Calculated properties

At the DSH level, a neutral Se vacancy (site 2 of 3) in monoclinic Cd2SSe in #6 (24-atom cell) shows a calculated widest gap near the Fermi level of 2.268 eV and a calculated gap between filled and empty levels of 2.268 eV.